Computed values

PBEsol at r2SCAN's lattice predicts that Ge on Zr's site next to Si on Zr's site in monoclinic ZrO2 [P21/c] (charge 0, C1 symmetry) has an interatomic distance d_Si–O from the defect Si, averaged over 4 adjacent O atoms of 1.681 Å. r2SCAN meta-GGA gives a magnesium–silicon defect pair (Mg_Ga–Si_Ga) in beta-Ga2O3 [#12] (defect charge 0, Ga_6c and Ga_4c sites, C1 point symmetry) an interatomic distance d_Si–O from the defect Si, averaged over 4 adjacent O atoms of 1.649 Å and a net spin magnetic moment of 0 Bohr magnetons.